Calculated properties

Ruddlesden-Popper Sr4Ti3O10, (001) film at -1% biaxial strain, space group Cmce, the ideal Ruddlesden-Popper cell's axes a ≤ b, single domain at 0 K and fixed strain by r2SCAN+rVV10 with PBEsol's Born charges and ε∞ (remark: this method missed its lab check) -> min. principal dielectric constant (static) 42.8, second-largest eigenvalue of the total (electronic + ionic) dielectric tensor 117, largest principal static dielectric constant 118
decomposition of surface-bound IrH(PF3)3 to surface-bound Ir(PF3)3 and hydrogen adatom on Ir(111) by harmonic transition-state theory on RPBE//rev-vdW-DF2 -> log10 kf(200 °C) in s⁻¹ 13.0, log10 kf(300 °C) in s⁻¹ 13.1, log10 kf(400 °C) in s⁻¹ 13.1, log10 of the reverse rate constant in s⁻¹ at 300 °C, per site at unit coverages 9.4
Ta(HN(CH3)2)(N(CH3)2)N adsorbed on N-terminated ε-TaN(10-11) by rev-vdW-DF2 -> adsorbate net charge from Bader charge analysis -0.48 e, work-function difference between the surface with and without the adsorbate, one adsorbate per 1.12 nm² -1.26 eV, highest-frequency harmonic mode of the adsorbate 3087 cm^-1
zinc-blende InP in F-43m, Ga on P's site, net spin 2 μB at charge +2 and 3 μB at charge +1 by DD-r2SCAN (remark: one charge is never the lowest (negative U); the same atoms are lower as another defect; the spin is unsure) -> generalized coordinate change ΔQ, charge states +2/+1 5.03 amu^½ Å, largest atomic displacement between the +2 and +1 charge states 0.38 angstrom